Simulation summary

At the r²SCAN+rVV10 level, the lanthanum telluride LaTe₂ (space group Immm) shows a hole effective mass along b of 0.21 mₑ, a m_h* along a of 0.67 mₑ and a c-axis hole mass m_h,c of 5.1 mₑ.

According to r²SCAN+rVV10, the rubidium copper thorium telluride RbCuThTe₃ (space group Cmcm) has a m_h* along a of 0.32 mₑ, a c-axis hole mass m_h,c of 1.4 mₑ and a hole effective mass along b of 6.0 mₑ.

At the r²SCAN+U+rVV10 level, the magnesium iron bromide MgFe₂Br₈ (space group C2/m) shows a hole effective mass along b of 2.1 mₑ, a valence-band hole effective mass at an angle of 3° to the reciprocal axis c* of 5.7 mₑ and a valence-band hole effective mass at an angle of 3° to a of 19 mₑ.

At the r²SCAN+rVV10 level, C19H18ClNO (space group P-1) shows a m_h* at 9° from [110] of 4.1 mₑ and a valence-band hole effective mass at an angle of 17° to a of 12 mₑ.

At the r²SCAN+rVV10 level, Cs₂B₂S₇ (space group C2/c) shows a hole effective mass at 11 degrees from the direction perpendicular to the bc plane of 5.5 mₑ, a hole effective mass along b of 8.6 mₑ and a hole effective mass m_h* at 11° from [001] of 9.0 mₑ.

According to r²SCAN+rVV10, the thallium oxide Tl₂O (space group R3̄m) has a hole effective mass in the ab plane of 0.49 mₑ and a c-axis hole mass m_h,c of 0.28 mₑ.

At the r²SCAN+U level, Li₂Cr(CO₃)(PO₄) (space group P2₁) shows a m_h* at 3° from [101̄] of 20 mₑ and a hole effective mass along b of 22 mₑ.

According to DFT-r2SCAN, the calcium iridium fluoride CaIrF₅ (space group C2/c) has a c-axis hole mass m_h,c of 1.6 mₑ, a hole effective mass perpendicular to the bc plane of 27 mₑ and a hole effective mass along b of 42 mₑ.

According to r²SCAN+rVV10, ZnGe₂Cl₆ (space group C2/c) has a c-axis hole mass m_h,c of 0.57 mₑ, a hole effective mass perpendicular to the bc plane of 2.3 mₑ and a hole effective mass along b of 3.0 mₑ.

According to r²SCAN+rVV10, Ta₂Se₃S₆ (space group P1̄) has a valence-band hole effective mass at an angle of 5° to a of 0.61 mₑ, a m_h* at 17° from [11̄1̄] of 9.2 mₑ and an effective hole mass at 32 degrees from the direction perpendicular to the a–c plane of 9.9 mₑ.

At the r²SCAN+rVV10 level, the rubidium zirconium bromide Rb₂ZrBr₈ (space group C2/m) shows a hole effective mass along b of 0.78 mₑ, a m_h* at 13° from [101̄] of 5.6 mₑ and a m_h* at 9° from [101] of 14 mₑ.

At the r²SCAN+rVV10 level, the potassium calcium bismuth chloride KCaBiCl₆ (space group P3̄1c) shows a hole effective mass in the ab plane of 19 mₑ and a c-axis hole mass m_h,c of 21 mₑ.

At the DFT-r2SCAN level, the calcium cadmium oxide Ca₂Cd₃O₅ (space group C2/m) shows a hole effective mass along b of 0.70 mₑ, a m_h* at 22° from [101] of 5.2 mₑ and a m_h* at 22° from [101̄] of 29 mₑ.

According to DFT-r2SCAN, Ba₂(BO₃)Cl (space group P3̄m1) has a hole effective mass in the ab plane of 1.2 mₑ.

At the r²SCAN+U level, the magnesium manganese oxide MgMn₄O₈ (space group Pm) shows a valence-band hole effective mass at an angle of 4° to a of 3.6 mₑ, a hole effective mass along b of 4.8 mₑ and a valence-band hole effective mass at an angle of 4° to the reciprocal axis c* of 20 mₑ.

At the DFT-r2SCAN level, the calcium tin tungsten oxide CaSnWO₆ (space group P3̄1c) shows a hole effective mass in the ab plane of 6.2 mₑ and a c-axis hole mass m_h,c of 3.4 mₑ.

At the r²SCAN+U level, the cerium gadolinium chloride CeGdCl₃ (space group C2/m) shows a hole effective mass along b of 3.3 mₑ, a m_h* along a of 5.3 mₑ and a hole effective mass perpendicular to the ab plane of 34 mₑ.

According to r²SCAN+rVV10, Rb₅AuO₂Se (space group P4/mmm) has a hole effective mass in the ab plane of 2.0 mₑ and a c-axis hole mass m_h,c of 10 mₑ.

At the r²SCAN+rVV10 level, the rubidium vanadium selenide Rb₂VSe₅ (space group C2) shows a hole effective mass along b of 2.1 mₑ and a c-axis hole mass m_h,c of 2.6 mₑ.

According to r²SCAN+rVV10, the barium lead bromide Ba₃PbBr₈ (space group I4/mmm) has a hole effective mass in the ab plane of 1.2 mₑ and a c-axis hole mass m_h,c of 1.0 mₑ.

At the DFT-r2SCAN level, hexagonal RbZnF3 (space group P63/mmc) shows a hole effective mass in the ab plane of 5.3 mₑ and a c-axis hole mass m_h,c of 9.1 mₑ.

At the DFT-r2SCAN level, MgTeO4 (space group P2/c) shows a valence-band hole effective mass at an angle of 22° to a of 2.3 mₑ, a hole effective mass along b of 7.4 mₑ and a valence-band hole effective mass at an angle of 22° to the reciprocal axis c* of 8.3 mₑ.

At the r²SCAN+rVV10 level, C₁₄H₁₈MgO (space group C2/c) shows a valence-band hole effective mass at an angle of 3° to a of 9.7 mₑ and a hole effective mass along b of 19 mₑ.

According to r²SCAN+rVV10, C₁₃H₁₁ClO₃S (space group P1̄) has a valence-band hole effective mass at an angle of 2° to a of 1.7 mₑ and a hole effective mass m_h* at 12° from [001] of 28 mₑ.

According to r²SCAN+rVV10, Tl₄GeS₄ (space group Cc) has a valence-band hole effective mass at an angle of 7° to the reciprocal axis c* of 1.1 mₑ, a hole effective mass along b of 4.7 mₑ and a valence-band hole effective mass at an angle of 7° to a of 6.3 mₑ.

At the DFT-r2SCAN level, the potassium zinc scandium sulfide KZnScS₃ (space group Cmcm) shows a m_h* along a of 0.32 mₑ, a c-axis hole mass m_h,c of 1.5 mₑ and a hole effective mass along b of 6.4 mₑ.

At the r²SCAN+rVV10 level, CCl₄-III shows a valence-band hole effective mass at an angle of 3° to the reciprocal axis c* of 3.3 mₑ, a valence-band hole effective mass at an angle of 3° to a of 4.4 mₑ and a hole effective mass along b of 6.7 mₑ.

At the r²SCAN+rVV10 level, Ba₆RhP₂Br₃ (space group C2/m) shows a m_h* at 9° from [101̄] of 3.9 mₑ, a hole effective mass along b of 7.4 mₑ and a m_h* at 7° from [101] of 16 mₑ.

According to r²SCAN+rVV10, Bi₂IrSe₄Cl (space group C2/m) has a hole effective mass at 18 degrees from the direction perpendicular to the bc plane of 0.58 mₑ, a hole effective mass along b of 0.60 mₑ and a hole effective mass m_h* at 18° from [001] of 5.2 mₑ.

According to r²SCAN+rVV10, the Sr-Mg-Bi compound SrMg₂Bi₂ (space group I4/mmm) has a hole effective mass in the ab plane of 1.1 mₑ and a c-axis hole mass m_h,c of 0.11 mₑ.

According to DFT-r2SCAN, HfZrGe2O8 (space group I-4m2) has a hole effective mass in the ab plane of 2.0 mₑ and a c-axis hole mass m_h,c of 5.7 mₑ.

At the r²SCAN+U level, the sodium manganese oxide Na₂Mn₃O₇ (space group P1̄) shows a hole effective mass m_h* at 2° from [001] of 8.0 mₑ and an effective hole mass at 27 degrees from the direction perpendicular to the a–c plane of 17 mₑ.